Computed values

Formula	Case	Theory	Remark	Mean CN_eff(Dy)	Average bond length around dysprosium [Å]	Mean Bader charge qB of dysprosium [e]	Closest Dy···Dy contact distance [Å]	min. V_O–Dy spacing [Å]	Mean change of the bond vectors well away from the dopants [Å]
a free-standing (001) film of 6 cation layers cut from polar orthorhombic (Pca21) Hf0.5Zr0.5O2	polar axis c, Hf and Zr in alternate planes, 1×2 cell, with 2 × (OH⁻ added on the positive face and H⁺ added on the negative face), doped with 2 Dy for Hf and 1 O vacancy per 53 Å² cell, dopants in the outermost cation layer at the polarization's positive face	r2SCAN+rVV10	not checked against measurements; includes a lasting rearrangement of the host	5.6	2.279	2.13	3.50	1.95	0.01